Calculations on ruthenium at a Σ5 coincidence-site-lattice symmetric tilt boundary in fcc Cu, (210) plane and [001] tilt axis (dopant on Cu site, 7.0 dopant atoms/nm²) with DFT (LDA) (remark: the functionals differ on the solute's moment) yield a m_Ru, magnetic moment of the Ru solute of 0.08 μB.